Computed values

Task: estimate the r2SCAN result for the nearest metal to an H on metal at an O vacancy holding one H (charge +1) in amorphous 5:1:3 indium-gallium-zinc oxide (remark: such values missed their lab check; a learned potential made the glass).
Answer: site-averaged magnitude of the ⁷¹Ga NMR quadrupolar coupling C_Q (4 such Ga sites) 17.0 MHz, minimum absolute ⁷¹Ga quadrupolar coupling constant C_Q among 4 sites where that atom is Ga 6.6 MHz, greatest absolute value of e²qQ/h (C_Q) for ⁷¹Ga among 4 such sites occupied by gallium 21.9 MHz and 1σ width of the distribution of ⁷¹Ga quadrupolar coupling magnitudes C_Q over 4 sites where that atom is gallium 7.1 MHz